First-principles data

[r2SCAN+rVV10] MFM capacitor at 0 V (ferroelectric: tetragonal P4mm PbTiO3 (001), both electrodes: Fe (001)), thickness 17 cation planes, TiO2 on both faces, bcc Fe strained to fit the film, abrupt monodomain, plane 1 at the interface the polarization points away from (remark: not checked against measurements): Bader charge averaged over the cations in cation plane 7 = 2.29 e, Bader charge averaged over the cations in cation plane 8 = 1.43 e, Bader charge averaged over the cations in cation plane 9 = 2.29 e, Bader charge averaged over the cations in cation plane 10 = 1.43 e, Bader charge averaged over the cations in cation plane 11 = 2.29 e, Bader charge averaged over the cations in cation plane 12 = 1.43 e
[r2SCAN+rVV10] P4mm KNbO3(001) slab between two LaO-terminated LaNiO3(001) electrodes held at the same potential, 17 cation planes thick, ending in NbO2, cubic perovskite LaNiO3 strained to fit the film, started as one domain, polarity named as it started, planes counted from the interface that the polarization points away from (remark: not checked against measurements; the film split into two opposed domains, so its polarization and field are only means): Bader charge averaged over the cations in cation plane 7 = 2.84 e, Bader charge averaged over the cations in cation plane 8 = 0.83 e, Bader charge averaged over the cations in cation plane 9 = 2.83 e, Bader charge averaged over the cations in cation plane 10 = 0.83 e, Bader charge averaged over the cations in cation plane 11 = 2.82 e, Bader charge averaged over the cations in cation plane 12 = 0.83 e